Computed values

Q: What does PET-OMat-S+D3(BJ) (machine-learned potential) give for BiSb₃Se₂Te₄ (Pm)?
A: The ΔH_f is -0.19 eV atom⁻¹.

Task: estimate the PW91 result for HfO₄V (Cm) (remark: doubtful: it includes the strain energy of another functional's geometry).
Answer: ΔH_f -2.85 eV atom⁻¹

Q: What does SevenNet-l3i5 (machine-learned potential) give for HfO₆RuSn₂ (C2/m)?
A: The ΔH_f is -1.69 eV atom⁻¹.

Task: estimate the LDA result for CoMnNiPt (Pmmm) (remark: doubtful: it includes the strain energy of another functional's geometry).
Answer: ΔH_f 0.00 eV atom⁻¹

Q: What does PBE give for GeMoSi (Cm)?
A: The ΔH_f is -0.24 eV atom⁻¹.

Q: What does PET-OMat-S (machine-learned potential) give for C₃NbTa₂ (P-6)?
A: The ΔH_f is -0.15 eV atom⁻¹.

Task: estimate the r2SCAN result for Hf2ZrSnSe8 (R3m) (remark: doubtful: it includes the strain energy of another functional's geometry).
Answer: ΔH_f -0.92 eV atom⁻¹

Task: estimate the PBE result for Li₂Na₂Se₃Te (P3m1).
Answer: ΔH_f -0.80 eV atom⁻¹

Q: What does PBEsol give for Fe3Co2Pd2 (R3m) (remark: doubtful: it includes the strain energy of another functional's geometry)?
A: The ΔH_f is 0.11 eV atom⁻¹.

Q: What does WC give for Co₂Fe₂Ni₃Pd (Pmm2)?
A: The ΔH_f is -0.04 eV atom⁻¹.

Q: What does MACE-MPA-0 (machine-learned potential) give for Bi₂NiZn (P-3m1)?
A: The ΔH_f is -0.03 eV atom⁻¹.

Q: What does PET-OMAD-S (machine-learned potential) give for Ge5Sn3 (P3m1)?
A: The ΔH_f is 0.05 eV atom⁻¹.

Task: estimate the PBEsol result for CrMoN₂ (Pmm2).
Answer: ΔH_f -0.61 eV atom⁻¹

Q: What does LAK give for Se₂Zr (P4₂/nmc) (remark: doubtful: it includes the strain energy of another functional's geometry)?
A: The ΔH_f is -1.17 eV atom⁻¹.

Q: What does rev-vdW-DF2 give for SnMoTe4 (P2/m)?
A: The ΔH_f is -0.08 eV atom⁻¹.

Task: estimate the r2SCAN+rVV10 result for S₂SeSn₂Te (P3m1) (remark: doubtful: it includes the strain energy of another functional's geometry).
Answer: ΔH_f -0.39 eV atom⁻¹

Task: estimate the PBEsol result for RuCoNiAl6 (P-3m1) (P-3m1 order with 0% unlike pairs).
Answer: ΔH_f -0.33 eV atom⁻¹

Q: What does PBE give for C₃Lu₂V₁₇ (R-3m)?
A: The ΔH_f is -0.10 eV atom⁻¹.

Q: What does PET-OMat-S (machine-learned potential) give for AlN₄ScY₂ (R3m)?
A: The ΔH_f is -1.55 eV atom⁻¹.

Q: What does PBE+D3(BJ) give for AlGaInN₃ (P3m1) (remark: doubtful: it includes the strain energy of another functional's geometry)?
A: The ΔH_f is -0.57 eV atom⁻¹.

Q: What does PBE give for GeHf₂O₈Zr (P2)?
A: The ΔH_f is -3.00 eV atom⁻¹.

Q: What does LDA give for Sn6C5Ge (P3m1)?
A: The ΔH_f is 0.77 eV atom⁻¹.

Task: estimate the LDA result for ordered GeS₀.₅Se₀.₅ (R3m).
Answer: ΔH_f -0.29 eV atom⁻¹

Q: What does PBEsol give for Cu2ZnTiS4 (Pmn21)?
A: The ΔH_f is -0.77 eV atom⁻¹.